amorphous InGaZnO4, Zn atom (with a share of the trapped electrons; neighbours O at 1.98, 2.01 and 2.04 Å; nearest metal Ga at 2.82 Å; 1.65 Å from the defect) at an O vacancy (charge 0; the missing O was bonded to 2 Ga and 1 Zn; nearest metals Ga at 1.6 Å, Zn at 1.6 Å, Ga at 1.7 Å, Zn at 3.1 Å and In at 3.3 Å) | DFT (r2SCAN) (remark: a learned potential made the glass) | s-electron gain inside the atomic sphere vs. the same atom with no defect: 0.03